DFT results

Within r2SCAN meta-GGA, Ta2NbW3Mo6 (No. 71) is found to have an absorption cross section per unit volume of a small sphere in water from 400 to 700 nm of 11 μm²/μm³ and an absorption cross section per unit volume of a small sphere in water from 700 to 1350 nm of 3.9 μm²/μm³.